## gaseous RuHCl, name: chlorohydridoruthenium
binary-encounter-Bethe (BEB) theory on Hartree-Fock orbitals with an ωB97M-V threshold results
remark: not checked against measurements; a ground state's spin is unsure
total electron-impact ionization cross section Q_ion(10 eV): 0.00138 Å²
total electron-impact ionization cross section Q_ion(12 eV): 0.281 Å²

## BPSG (Si28B6P4O75 model, Si:B:P = 14:3:2), reaction Si-O + HBr → Si-Br + H-O of one molecule with one Si-O bond, single typical site: bond length 1.62 Å, Si under attack with 4 O neighbors, departing O with 2 Si neighbors and a bond angle of 142°
PBE0-D3(BJ) on r2SCAN+rVV10 geometries results
remark: the glass is a bond-switching model
calculated band gap at Γ of the host cell before the molecule is added: 7.73 eV
calculated supercell band gap at Γ with the unreacted molecule nearby: 6.82 eV

## polar-oriented Al0.25Ga0.75N with Si3N4 overlayers, N atom (bonded to 2 Al at 1.88 to 1.97 Å, 1 Si at 1.93 Å and 1 Ga at 2.12 Å; 3.3 Å from the defect's centre; 0.4 Å into the Al0.25Ga0.75N from the interface at the N face (000-1) of Al0.25Ga0.75N) at an N vacancy (charge +1; 3.3 Å into the Al0.25Ga0.75N from the interface at the N face (000-1) of Al0.25Ga0.75N) in a stack
HSE06 ΔSCF results
remark: atoms' shifts narrowly missed their lab check; one small model of the interface
N 1s chemical shift relative to the same atom in the absence of the defect: 0.51 eV

## S-site-doped 2H-MoS2 (P63/mmc) with an atomic ratio Ge/(S + Ge) of 2.08% (7.7×10²⁰ cm⁻³), ordered uncharged dopants in a bulk layered crystal, r2SCAN+rVV10-optimized lattice of the undoped material, spin-orbit effects ignored
r2SCAN on r2SCAN+rVV10 geometries results
remark: not checked against measurements; one dopant per cell can't show mixed charge states
number of free charge carriers in the host bands per impurity atom: 0.00

## rhombohedral LaAlO3 (R-3c), Co on Al's site, net spin 3 μB at charge -1 and 2 μB at charge -2
HSE06 results
remark: such values missed their lab check
E_rel (q = -1, from the q = -2 geometry): 0.97 eV
HR factor, q = -1, starting at the q = -2 geometry: 24
effective harmonic phonon energy of the q = -1 potential energy curve in the -1/-2 configuration coordinate diagram: 32 meV
E_rel (q = -2, from the q = -1 geometry): 0.92 eV
HR factor, q = -2, starting at the q = -1 geometry: 23
effective harmonic phonon energy of the q = -2 potential energy curve in the -1/-2 configuration coordinate diagram: 31 meV

## a-Si3N4 with 4.3 NH2/nm² and 4.3 NH/nm², etch step (*N)2(*NH)SiF + HF(g) + HF(g) → (*N)(*NH)SiF2 + *NH + HF(g) (HF breaking the Si-N back bond (to *N), with a second HF as the proton's relay), at the Si atom initially bonded to one F (1.61 Å) and three N (1.70, 1.78, 1.82 Å), 1.78 Å bond cleaved, 1.16 nm² surface cell
rev-vdW-DF2//r2SCAN+rVV10 results
remark: not checked against measurements; its edge-sharing tetrahedra may be unusually reactive; one patch of a glass that a learned potential made; one site of one small amorphous model; the surface is metastable, as it has a lower form
net energy change from isolated reactants to isolated products: -1.10 eV
ΔE (separated reactants → adsorbed products): -1.62 eV

## HfO2:(La,Nb) in the polar Pca2₁ phase, on 6.25% and 6.25% of cation sites respectively, (001) epitaxial film, 0% biaxial strain, alloy modeled by one Hf28La2Nb2O64 SQS, polarization reversal of 32 formula units along the lowest path found without constraints
PBEsol results
remark: not checked against measurements
energy barrier for polarization reversal: 38.5 meV per formula unit

## clean Ta(110) surface, Cl atom (in ClSi; bonded to Si) of reacted SiHCl3 (split into ClSi (on Ta), H (on Ta) and 2 × Cl (on Ta)), surface coverage 0.81 nm⁻²
r2SCAN ΔSCF on r2SCAN+rVV10 geometries results
remark: its lab check passed, but had no case like this; other products may be lower
Cl 2p3/2 BE (vs. E_F, one-point calibration to experiment): 198.77 eV